Computed values

- HgSi₂O₄(112̄0) (P3m1, #156): DFT-r2SCAN (remark: perhaps lowered by a distortion) surface formation energy 1.56 J/m²
- intermetallic Ta₈Ni₃Al₁₃ (R3̄m, #166): DFT-r2SCAN formation energy -0.50 eV/atom
- magnesium titanium molybdenum oxide (Mg₈TiMo₁₅O₃₂) (C2/m, #12): r2SCAN+U net spin moment 0.04 μ_B/atom
- barium mercury telluride (Ba₂HgTe₂) (P4/nmm, #129): DFT-r2SCAN formation energy -1.63 eV/atom
- SrTa₂O₆ (strontium metatantalate) (P3̄1m, #162), (101̄2) facet: DFT-r2SCAN surface formation energy 0.81 J/m²
- Pd3B (R-3c): DFT-r2SCAN formation energy -0.28 eV/atom
- gadolinium magnesium hafnium oxide (Gd₂MgHfO₆) (P2₁/c, #14): DFT-r2SCAN G-modulus 82 GPa, elastic modulus (E) 211 GPa
- B1 chromium nitride(210): r2SCAN+rVV10 surface formation energy 2.81 J/m²
- K2LaTh5O11N (Pm): DFT-HSE06 V/N 16.3 Å3/atom
- zinc palladium oxide (ZnPd₃O₆) (Cmmm, #65): DFT-r2SCAN formation energy -0.77 eV/atom
- cadmium iron oxide (Cd₅Fe₆O₁₄) (Cmc2₁, #36): DFT-r2SCAN formation energy -1.43 eV/atom
- Zr2TcFe (Fm-3m): DFT-r2SCAN V/N 16.9 Å3/atom
- MgSnSe2 (Pnma): DFT-HSE06 computed minimum direct band gap 2.44 eV, bandgap calculated with spin–orbit coupling (SOC) 2.38 eV
- yttrium tantalum carbide (YTaC₂) (Pnma, #62): DFT-r2SCAN computed band-gap energy 0.00 eV
- intermetallic ZrCu₅(331) (F4̄3m, #216): DFT-r2SCAN surface formation energy 1.93 J/m²
- calcium cadmium oxide (Ca₂CdO₃) (Cmcm, #63): DFT-r2SCAN crystallographic density D_x 4.17 g cm⁻³, energy above the convex hull of competing phases 87 meV per atom, cohesive energy of the solid 4.78 eV/atom